Computed values

Crystal  System  Method  Remark  Result
Sn(NMe2)4 adsorbed on bare Mo(110)  coverage 0.89 per nm², intact  vdW-DF2  the same calculation in r2SCAN+rVV10 missed its lab check; at best metastable, as a reacted form is lower in r2SCAN+rVV10  adsorbate binding energy E_b (more negative = stronger binding) -2.12 eV
OH adsorbed on β-Si3N4(0001) with 6.0 NH2 and 6.0 NH per nm²  coverage 0.67 per nm², intact  RPBE-D3//r2SCAN+rVV10  not checked against measurements; a self-trapped state could be lower; the gap nearly closes, so it's sensitive to the cell and method  adsorbate binding energy E_b (more negative = stronger binding) -1.16 eV
adsorption system of NF3 on hydroxylated ZrO2(-111) (monoclinic phase), 4.5 bridging OH nm^-2  adsorbed without dissociation, 0.75/nm²  rev-vdW-DF2//r2SCAN+rVV10  not checked against measurements; at best metastable, as a reacted form is lower in r2SCAN+rVV10  adsorbate binding energy E_b (more negative = stronger binding) -0.33 eV
hexafluorobutadiene adsorbed on α-quartz SiO2(0001) with 9.7 geminal silanols per nm²  adsorbed without dissociation, 0.70/nm²  ωB97M-V//r2SCAN+rVV10  the same calculation in r2SCAN+rVV10 missed its lab check  adsorbate binding energy E_b (more negative = stronger binding) -0.46 eV
NO adsorbed on AlN(0001) with NH2 on 3/4 of the top Al atoms and NH3 on the remaining 1/4  adsorbed without dissociation, 1.00/nm²  rev-vdW-DF2//r2SCAN+rVV10  not checked against measurements; the slab has an unscreened polarization field  adsorbate binding energy E_b (more negative = stronger binding) -0.23 eV
HNEt2 adsorbed on Si(100)-(2×1), with one OH and one H on each dimer, and every OH on the same side of the row  adsorbed without dissociation, 0.85/nm²  HSE06-D3//r2SCAN+rVV10  not checked against measurements  adsorbate binding energy E_b (more negative = stronger binding) -0.94 eV
ZnEt2 adsorbed on bare monoclinic HfO2(001)  coverage 0.95 per nm², intact  rev-vdW-DF2//r2SCAN+rVV10  not checked against measurements; the surface is metastable, as it has a lower form  adsorbate binding energy E_b (more negative = stronger binding) -1.30 eV
C2H4 adsorbed on Al-terminated θ-CuAl2(001) precovered with 10.9 N per nm²  1.46 nm² cell  r2SCAN+rVV10//rev-vdW-DF2  the same calculation in rev-vdW-DF2 missed its lab check on clean surfaces; the surface itself rearranges; may include a further rebuilding of the surface  adsorption energy ΔE_ads (exothermic negative) -0.27 eV; change in adsorbate binding energy from the clean surface (positive = weakened, negative = strengthened) 1.17 eV
H2O adsorbed on bare amorphous Al2O3  coverage 0.90 per nm², intact  RPBE-D3//r2SCAN+rVV10  not checked against measurements; one small patch, and a learned potential made the glass; at best metastable, as a reacted form is lower in r2SCAN+rVV10  adsorbate binding energy E_b (more negative = stronger binding) -1.12 eV
Cu(111) with adsorbed CH3C(CH3)O  -  RPBE//rev-vdW-DF2  the same calculation in rev-vdW-DF2 missed its lab check  adsorption energy ΔE_ads (exothermic negative) 0.22 eV; formation energy w.r.t. CH4(g) + H2O(g) + H2(g) 3.40 eV
Cl2 on Ru(0001) with every fcc hollow filled by H  adsorbed without dissociation, 0.99/nm²  rev-vdW-DF2  not checked against measurements; at best metastable, as a reacted form is lower in r2SCAN+rVV10  adsorbate binding energy E_b (more negative = stronger binding) -0.28 eV
O3 adsorbed on a free monolayer of MoS2  coverage 0.72 per nm², intact  HSE06-D3//r2SCAN+rVV10  not checked against measurements; at best metastable, as a reacted form is lower in r2SCAN+rVV10  adsorbate binding energy E_b (more negative = stronger binding) -0.18 eV
AsH3 adsorbed on bare RuAl(110)  coverage 1.00 per nm², intact  r2SCAN+rVV10  this method missed its lab check; at best metastable, as a reacted form is lower in r2SCAN+rVV10  adsorbate binding energy E_b (more negative = stronger binding) -1.50 eV
pyrrole adsorbed on bare α-MoO3(010)  adsorbed without dissociation, 0.77/nm²  r2SCAN+rVV10  the gap nearly closes, so it's sensitive to the cell and method  adsorbate binding energy E_b (more negative = stronger binding) -0.50 eV
H2S on F-capped TiN(111), one full F layer on the next layer's N sites  adsorbed without dissociation, 1.08/nm²  r2SCAN+rVV10  not checked against measurements; an idealized termination  adsorbate binding energy E_b (more negative = stronger binding) -0.16 eV
N2H4 adsorbed on bare Si0.5Ge0.5(100), with buckled dimers (p(2×2))  coverage 0.82 per nm², intact  r2SCAN+rVV10  this method missed its lab check; one random arrangement of the alloy  adsorbate binding energy E_b (more negative = stronger binding) -1.83 eV
O2 adsorbed on GaN(0001), with OH on three in four of the top Ga atoms and H2O on the rest  coverage 0.95 per nm², intact  HSE06-D3//r2SCAN+rVV10  not checked against measurements; the slab has an unscreened polarization field; the surface is metastable, as it has a lower form  adsorbate binding energy E_b (more negative = stronger binding) -0.10 eV
MeSH adsorbed on Co(0001), with a full layer of H in fcc hollows  coverage 1.19 per nm², intact  vdW-DF2  not checked against measurements  adsorbate binding energy E_b (more negative = stronger binding) -0.27 eV
W(110) with adsorbed C2H6  -  RPBE//rev-vdW-DF2  the same calculation in rev-vdW-DF2 missed its lab check  adsorption energy ΔE_ads (exothermic negative) 0.21 eV; formation energy relative to CH4(g) and H2(g) 1.03 eV